Computed values

alpha-V2Zn3O8, Hf substitutional on vanadium, 1 of 4 replaced
functional: optB86b-vdW+U
remark: doubtful
net spin magnetisation per cell: 0.934 μ_B

molybdenite (MoS2) in No. 194, Cu substitutional on Mo, with 12.5% copper
functional: r2SCAN-L
remark: doubtful
net spin magnetisation per cell: 0.250 μ_B
largest local spin magnetic moment μ_spin: 0.057 μ_B

RbSO4F in P-1, Cl substituting for O (site 4 of 4), 1 in 16
functional: r2SCAN+rVV10
net spin magnetisation per cell: 1 μ_B
largest local spin magnetic moment μ_spin: 0.509 μ_B

trigonal CuYSe2 in No. 156, neutral H interstitial defect, 36-atom host supercell
functional: TASK
net spin magnetisation per cell: 1 μ_B
largest local spin magnetic moment μ_spin: 0.248 μ_B

monoclinic AlWO4 in No. 12, Re substitutional on Al, 1 of 8 replaced
functional: DFT-HSE06
remark: doubtful
net spin magnetisation per cell: 2 μ_B

trigonal Zr2Hf2S7Se in No. 156, neutral interstitial Hf, 48-atom host supercell
functional: DFT (LDA)
remark: doubtful
net spin magnetisation per cell: 0.000 μ_B

triclinic Zn2Cd5STe6 in No. 1, Bi substitutional on Te (site 6 of 6), 1 of 12 replaced
functional: DFT-r2SCAN
remark: doubtful
net spin magnetisation per cell: 0.333 μ_B
largest local spin magnetic moment μ_spin: 0.073 μ_B

Zn2BiVO6 in P-1, Ti substituting for Bi, 1 in 4
functional: AK13
net spin magnetisation per cell: 1 μ_B
largest local spin magnetic moment μ_spin: 0.934 μ_B